HSE gives a Fe-on-Ga substitution (FeGa) in corundum-type Ga2O3 (+2 charge state with 3 unpaired e⁻) a separation between the iron atom and each of its 3 nearest oxygen atoms of 1.81 angstrom, a k_stretch(Fe–O) for the 3 nearest O atoms of 9.3 eV/Å², a distance from Fe to each of its 4th through 6th closest O neighbors of 1.94 angstrom and a bond-stretching force constant k between Fe and its 4th through 6th closest O atoms of 4.4 eV/Å².